formula	system	theory	remark	result
V_O + NH near the interface of a-SiO<sub>2</sub> on a-InGaZnO<sub>4</sub> (model no. 2)	2.3 Å from interface 1 on the amorphous InGaZnO<sub>4</sub> side	HISS	one site in one model; the passivant doesn't stay bonded at the defect; the defect moves or rebonds away from this site; includes a wider rearrangement of the stack; an unsure charge correction; the same calculation in HSE06 missed its lab check	E(+6/+5) − E<sub>V</sub>, with E<sub>V</sub> of amorphous InGaZnO<sub>4</sub> 1.30 eV; E(+5/+2) − E<sub>V</sub>, with E<sub>V</sub> of amorphous InGaZnO<sub>4</sub> 2.07 eV; E(+5/0) − E<sub>V</sub>, with E<sub>V</sub> of amorphous InGaZnO<sub>4</sub> 2.05 eV
defect complex of Sn_Ga and H near the interface of amorphous HfO<sub>2</sub> on amorphous InGaZnO<sub>4</sub>	1.2 Å from interface 1 on the amorphous InGaZnO<sub>4</sub> side	TASK	one site in one model; a metastable level in HSE06; the glass itself may hold the carrier; includes a wider rearrangement of the stack; the same calculation in HSE06 missed its lab check	E(+1/0) − E<sub>V</sub>, with E<sub>V</sub> of amorphous InGaZnO<sub>4</sub> 1.81 eV